First-principles data

AlBSb2, 2D sheet
functional: PBE0@PBE
calculated min. direct gap: 2.117 eV

Rb2GeSe3 in C2/m, +3% biaxial strain in the (001) plane, other dimensions held
functional: PBEsol
remark: doubtful
harmonic mean of the directional hole effective masses: 1.840 m_e